DFT results

Task: estimate the DD-RSH-CAM result for Ge on Mo's site in 2H-MoTe2 in P63/mmc.
Answer: closest germanium–tellurium distance, charge state +1 2.67 Å, displacement of Ge from the lattice site in charge state +1 1.11 Å, closest germanium–tellurium distance, charge state 0 2.68 Å, displacement of Ge from the lattice site in charge state 0 0.96 Å, closest germanium–tellurium distance, charge state -1 2.67 Å and displacement of Ge from the lattice site in charge state -1 0.89 Å